Q: What does r2SCAN+rVV10//rev-vdW-DF2 give for the fragmentation of surface-bound MoP(PF₃)₂ into surface-bound MoP(PF₃) and PF₃ on the (001) face of beta-Mo₂N terminated by molybdenum and nitrogen (remark: this method puts whole depositions too far uphill)?
A: The energy of reaction with all species adsorbed separately is -0.07 eV.

Q: What does optB88-vdW//rev-vdW-DF2 give for the reaction HfH(cyclo[CCHCHCHCH])CpCl* → HfH(cyclo[CCHCHCHCH])Cl* + (Cp)* on Hf/N-terminated HfN(100) (remark: this method puts whole depositions too far uphill)?
A: The energy of reaction with all species adsorbed separately is -0.06 eV.

Q: What does RPBE//r2SCAN+rVV10 give for the etch step (*Ge)2GeBr2 → the surface without it + GeBr2(g) (GeBr2 leaving; once the site has reacted with 1 Br2) on (100) germanium with a 2×1 dimer reconstruction and every dimer atom singly Br-terminated (cell area 1.28 nm²) (remark: not checked against measurements; includes the strain of a crowded layer; one ligand starts as a bridge to another atom; other bonds change too)?
A: The ΔE_r with products still adsorbed is -1.59 eV.

Q: What does rev-vdW-DF2 give for the reaction SiBr3I* → SiBr2I* + Br* on Si-terminated HfSi(210) (axes b < c < a) (remark: not checked against measurements; an adsorbate has partly split; a pose with a barely broken bond is lower)?
A: The energy of reaction with all species adsorbed separately is -1.02 eV.

Task: estimate the HSE06-D3(BJ)//r2SCAN+rVV10 result for the reaction O-H* + O-ZrBr3* → (O)2ZrBr2* + HBr (later ligand exchange; following O-H* + ZrBr4 → O-ZrBr3* + HBr; the grafted Zr is bonded to two O and one OH of the surface) on hydroxylated m-ZrO₂(1̄11) (4.5 bridging OH nm⁻²) (1.33 nm² supercell) (remark: not checked against measurements; may be largely strain; the initial surface has a lower form).
Answer: reaction energy with products at infinite separation 1.99 eV and energy of reaction to the adsorbed products (desorption not included) 1.35 eV

Q: What does HSE06-D3(BJ)//r2SCAN+rVV10 give for the reaction O-H* + TiCl4 → O-TiCl3* + HCl (first ligand exchange) on hydroxylated hexagonal La₂O₃(0001) (10.0 OH nm⁻²) (1.20 nm² supercell) (remark: not checked against measurements)?
A: The reaction energy ΔE, separated reactants → separated products is -1.85 eV, the energy change from the separated reactants to the separated products, at the energetically preferred site found is -2.78 eV, the reaction energy from separated reactants to adsorbed products, before desorption is -2.02 eV and the E_des of the gaseous product is 0.17 eV.

Q: What does r2SCAN+rVV10//rev-vdW-DF2 give for CH₂CH(CH₂)O* → CH₂CHCH₂* + O* on Pt(111) (remark: not checked against measurements)?
A: The energy of reaction with all species adsorbed separately is -0.41 eV.

Task: estimate the optB88-vdW//rev-vdW-DF2 result for the surface reaction CH₃OH_ads → CH₃O_ads + H_ads on Ru(0001) with 11.8 × 10¹⁴ cm⁻² of preadsorbed O (supercell area of 1.02 nm²) (remark: not checked against measurements).
Answer: energy of reaction with all species adsorbed separately 0.50 eV

Q: What does RPBE//rev-vdW-DF2 give for Si₃H₈* → SiH₃SiHSiH₃* + H* on a RuSi(110) slab (CsCl type, Ru/Si-terminated) with a preadsorbed Si coverage of 14.4 nm⁻² (supercell area of 0.97 nm²) (remark: not checked against measurements; the surface itself rearranges)?
A: The energy of reaction with all species adsorbed separately is -0.53 eV.

Q: What does r2SCAN+rVV10//rev-vdW-DF2 give for Ni(CH₂CHCH₂)_ads → Ni(CH₂CHCH)_ads + H_ads on aluminum-terminated Ni₂Al₃(101̄1) (remark: this method puts whole depositions too far uphill)?
A: The energy of reaction with all species adsorbed separately is 0.13 eV.

Q: What does RPBE//rev-vdW-DF2 give for the reaction AlH2* + CuI* → AlH2I* + Cu* on Al/Cu-terminated θ-CuAl2(101) (remark: this method puts whole depositions too far uphill)?
A: The energy of reaction with all species adsorbed separately is -0.14 eV.

Q: What does RPBE//rev-vdW-DF2 give for cyclo[C(CH₃)CH(O)CHCHCH]* dissociating to (MeCp)* + O* on iridium(100) (remark: not checked against measurements)?
A: The energy of reaction with all species adsorbed separately is -0.81 eV.

Q: What does rev-vdW-DF2 give for the SiH₂Cl₂* → SiHCl₂* + H* step on Si-terminated CoSi₂(111) at a PF₃ precoverage of 1.8 nm⁻² (supercell area of 1.12 nm²) (remark: not checked against measurements)?
A: The energy of reaction with all species adsorbed separately is -0.86 eV.

Q: What does optB88-vdW//rev-vdW-DF2 give for SiFI₂(ads) → SiI₂(ads) + F(ads) on Si-terminated Mo₅Si₃(110) (remark: not checked against measurements)?
A: The energy of reaction with all species adsorbed separately is -0.04 eV.

Q: What does optB88-vdW//rev-vdW-DF2 give for the reaction Zr(CH3CH(CH2)CH3)F3* → Zr(CH3C(CH2)CH3)F3* + H* on Al-terminated D023-ZrAl3(110) (remark: this method puts whole depositions too far uphill)?
A: The energy of reaction with all species adsorbed separately is 0.07 eV.

Q: What does optB88-vdW//rev-vdW-DF2 give for Al(acac)(CH₃)₂* → Al(acac)(CH₃)* + CH₃* on Mo(111) (acac: acetylacetonate) (remark: this method puts whole depositions too far uphill)?
A: The energy of reaction with all species adsorbed separately is -0.32 eV.

Q: What does r2SCAN on r2SCAN+rVV10 geometries give for the reaction Al-O + HF → Al-F + H-O of one molecule with one Al-O bond in amorphous-phase LaAlO₃ (2-bond average, typical sites) (remark: the same calculation in r2SCAN+rVV10 missed its lab check on reaction energies; a learned potential made the glass; the search is unsure in glasses with a metal; many such bonds gave no path; at some sites the attacked bond doesn't fully break; at some sites it includes a lasting rearrangement of the glass)?
A: The energy of reaction from the separated gas molecule and glass, negative when energetically favored is -0.36 eV.

Q: What does RPBE//rev-vdW-DF2 give for the reaction cyclo[C(CH3)CH(Si)CHCHCH]* → (MeCp)* + Si* on Sc/Si-terminated ScSi(010) (axes c < a < b) (remark: not checked against measurements)?
A: The energy of reaction with all species adsorbed separately is -1.56 eV.

Q: What does RPBE//r2SCAN+rVV10 give for the reaction Si2Cl6 → SiCl3* + SiCl3* (dissociative adsorption; SiCl3 = trichlorosilyl) on W(110) with a 0.5 ML p(2×1) O overlayer in threefold hollow sites (1.13 nm² supercell) (remark: not checked against measurements)?
A: The reaction energy relative to the separated reactants is 1.22 eV and the ΔE_rxn from the separated reactants to the product, at the most favourable site found is 0.38 eV.

Q: What does rev-vdW-DF2 give for Al(Me-amd)(CH₃)₂* → Al(Me-amd)(CH₃)* + CH₃* on the Al/Ru-terminated RuAl(110) surface (Me-amd: N,N'-dimethylacetamidinate) (remark: this method puts whole depositions too far uphill)?
A: The energy of reaction with all species adsorbed separately is -0.29 eV.

Q: What does r2SCAN+rVV10 give for the etch step Cl(g) → Cl (on the site's own Si), with the surface's Si-Si parted (the first reaction of Cl• near the Si-Si chain bond of (*Si)(*SiH)2SiCl) on Si(110) with one H bonded to every outermost Si atom (1.25 nm² supercell) (remark: not checked against measurements; without the halogen atom's spin-orbit coupling)?
A: The reaction energy from the separated reactants to the product is -1.73 eV.

Task: estimate the r2SCAN+rVV10//rev-vdW-DF2 result for the reaction Al(Cp)* → Al* + (Cp)* on Al-terminated NiAl(100) (remark: this method puts whole depositions too far uphill; an adsorbate's ring lies on the surface, and has nearly left its metal).
Answer: energy of reaction with all species adsorbed separately -1.11 eV

Q: What does RPBE//r2SCAN+rVV10 give for the ligand transfer F* + SiHCl3 → Cl* + SiHFCl2, which hands Cl to a top Zn atom (originally bonded to 4 F and 1 O) on fluorinated wz-ZnO(101̄0), 11.9 F nm⁻² (1.34 nm² supercell) (remark: not checked against measurements; the ligand ends on another atom; the surface is metastable, as it has a lower form)?
A: The ΔE_r from the lowest-energy bound state found to the separated products is -0.41 eV.

Q: What does RPBE//r2SCAN+rVV10 give for the etch step (*Si)GeF3 + HF(g) + H2O(g) → *SiH + GeF4(g) + H2O(g) (HF breaking the last Ge-Si back bond, with H2O as the proton's relay; once the site has reacted with 2 HF) on Si0.5Ge0.5(100)-(2×1), with one H on each dimer atom (at the Ge that starts bonded to F at 1.73, F at 1.75, F at 1.75 and Si at 2.39 Å, whose 2.39 Å bond breaks, 1.22 nm² cell) (remark: not checked against measurements; may include the relief of strain in an etched pit; one random arrangement of the alloy)?
A: The overall reaction energy (isolated reactants to isolated products) is -0.34 eV, the reaction energy from separated reactants to adsorbed products is -0.16 eV and the ΔE_des for removal of both gas-phase products is -0.18 eV.